{"compound": "ilmenite-type MgGeO3", "system": "(10-11) face, 8.2 Å film", "method": "hybrid DFT (HSE06)", "electron affinity (EA) [eV]": 2.83}
{"compound": "Sn3SiSeO7", "space_group": "C2", "method": "DFT (r2SCAN)", "atomic volume [A^3/atom]": 13.9}
{"compound": "La2STe2", "space_group": "Cmc21", "system": "(110) face, 8.7 Å film", "method": "DFT (PBEsol)", "theoretical bandgap [eV]": 1.06}
{"compound": "AuPb2I7", "space_group": "P-1", "system": "(100) face, 17.3 Å film", "method": "HISS", "electron affinity (EA) [eV]": 4.91}
{"compound": "Zn2Au2Ti", "space_group": "Cmcm", "system": "(110) face, 8.2 Å film", "method": "r²SCAN+SOC", "work function φ [eV]": 4.30}
{"compound": "CoPSe", "space_group": "Pbca", "system": "(001) surface, 16.6 Å film", "method": "r²SCAN+rVV10", "theoretical smallest direct gap [eV]": 0.840}
{"compound": "γ-TeO2", "space_group": "P212121", "method": "vdW-DF3-opt2", "theoretical width of the largest electronic gap close to EF [eV]": 3.027, "theoretical energy gap between occupied and unoccupied states [eV]": 3.027, "expt.": "TeO2 (α, P41212): optical gap = 3.75 eV"}
{"compound": "Hf2BiNaO6", "space_group": "R3", "system": "V_O^{×} defect (2-fold site), 40-atom cell, from the pure elements", "method": "DFT (PBEsol)", "defect formation energy [eV]": 5.19}
{"compound": "Ga2IrLa5", "space_group": "Pbam", "method": "hybrid DFT (HSE06)", "theoretical bandgap [eV]": 0.00}
{"compound": "Al4AsP3", "space_group": "Pm-3m", "method": "rSCAN", "atomic volume [A^3/atom]": 16.5}
{"compound": "VHf2Ge2", "space_group": "P4/mbm", "method": "DFT (r2SCAN)", "electronic density of states near the Fermi level (within about 0.4 eV) [states/eV per atom]": 0.550}
{"compound": "Fe2Nb2Y", "space_group": "I4/mmm", "method": "HISS", "electronic density of states near the Fermi level (within about 0.4 eV) [states/eV per atom]": 0.463}
{"compound": "PtTaS2Se2", "space_group": "Cm", "system": "2D sheet, 3 layers", "method": "HSE12s", "electronic density of states near the Fermi level (within about 0.2 eV) [states/eV per atom]": 0.506}
{"compound": "NbTiBa2O6", "space_group": "Fm-3m", "system": "H_i^{×} defect, 30-atom cell, from the pure elements", "method": "WC", "remark": "doubtful: it includes the strain energy of another functional's geometry", "defect formation energy [eV]": 1.56}
{"compound": "Zn2TeSe", "space_group": "Pmc21", "method": "DFT (PBEsol)", "remark": "doubtful", "direction-averaged optical dielectric constant": 8.162, "isotropically averaged refractive index n(λ → ∞)": 2.857}
{"compound": "Co2Ni3Si10", "space_group": "I4/mmm", "method": "DFT-LDA", "electronic density of states near the Fermi level (within about 0.4 eV) [states/eV per atom]": 0.184}
{"compound": "Sr2CdO3", "space_group": "Imm2", "system": "Hg substituting for Cd, 1 in 5", "method": "DFT (r2SCAN)", "theoretical width of the largest electronic gap close to EF [eV]": 1.793, "theoretical energy gap between occupied and unoccupied states [eV]": 1.793}
{"compound": "CdPb5S6", "space_group": "P-3m1", "system": "(10-10) face, 3.6 Å film", "method": "PET-MAD-S 1.6 (machine-learned potential)", "surface energy [J/m^2]": 0.45}
{"compound": "Ti4ZrHfN6", "space_group": "Cm", "method": "WC", "atomic volume [A^3/atom]": 10.3}
{"compound": "Mn3Rh", "space_group": "Pm-3m", "method": "DFT (PBEsol)", "heat of formation [eV per atom]": 0.00}
{"compound": "Pt6LaGe3Si", "space_group": "P-6m2", "system": "V_Pt^{×} defect (4-fold site), 33-atom cell, from the pure elements", "method": "r²SCAN+SOC", "remark": "doubtful: it includes the strain energy of another functional's geometry", "defect formation energy [eV]": 0.91}
{"compound": "GaInSTe", "system": "2D sheet", "method": "DFT (r2SCAN)", "remark": "doubtful", "electron affinity (EA) [eV]": 4.85}
{"compound": "Ni5Cu7", "space_group": "P3m1", "method": "DFT-LDA", "electronic density of states near the Fermi level (within about 0.4 eV) [states/eV per atom]": 0.965, "spin polarisation in the vicinity of the Fermi level [%]": -27.42, "maximum local spin moment [μ_B]": 0.422}
{"compound": "WTaSi", "space_group": "Ima2", "method": "vdW-DF-cx", "remark": "doubtful: it includes the strain energy of another functional's geometry", "heat of formation [eV per atom]": -0.34}
{"compound": "stannite-type SnZnCu2Se4", "system": "Si_Sn defect, 1 in 4", "method": "DFT (r2SCAN)", "ΔE_sub [eV]": 0.03}
{"compound": "LiSb3O4Cl2", "space_group": "Amm2", "system": "(110) face, 5.6 Å film", "method": "hybrid DFT (HSE06)", "remark": "doubtful: the cell's symmetry or starting geometry may have kept it from a lower structure", "theoretical bandgap [eV]": 3.14}
{"compound": "Cd2Sn2S2TeSe", "space_group": "Pmm2", "method": "DFT (r2SCAN)", "energy relative to the composition-weighted average of SnCdSSe and SnCdSTe in their Pmmn forms [meV/atom]": 7.153}
{"compound": "Ta2WAlC2", "space_group": "P3m1", "system": "neutral Al vacancy (next to 6 Al, 3 Ta and 3 W), 48-atom cell, from the pure elements", "method": "MACE-MPA-0 (machine-learned potential)", "defect formation energy [eV]": 2.57}
{"compound": "AgPdK5O2", "space_group": "P4/mmm", "method": "DFT (r2SCAN)", "lattice parameter a [Å]": 5.317, "lattice constant c [Å]": 9.231, "density ρ [g/cm3]": 2.811, "⟨dNN⟩ [Å]": 2.571, "Pd–neighbour distance averaged over the 2 closest atoms [Å]": 2.059}
{"compound": "Zn4RhSc", "space_group": "F-43m", "system": "Nb_Sc defect, 1 in 4", "method": "PBEsol+DMFT", "maximum dynamically screened moment of a d shell in the paramagnetic state [μ_B]": 1.066, "maximum instantaneous local moment of a d shell [μ_B]": 2.031}
{"compound": "AuSr2N", "space_group": "R-3m", "system": "(11-20) face, 3.8 Å film", "method": "hybrid DFT (HSE06)", "theoretical bandgap [eV]": 1.42}
{"compound": "AuAgTa16", "space_group": "C2/m", "method": "DFT (PBEsol)", "electronic density of states near the Fermi level (within about 0.4 eV) [states/eV per atom]": 0.853, "modulus of rigidity (Hill average) [GPa]": 69.73, "polycrystalline Young's modulus (Hill) [GPa]": 188.0, "Γ-point frequency of the computational cell's topmost phonon branch [cm⁻¹]": 180.8, "energy relative to the composition-weighted average of Ta8Au and Ta8Ag in their I4/mmm forms [meV/atom]": -1.415, "Hill-averaged Poisson ratio": 0.348}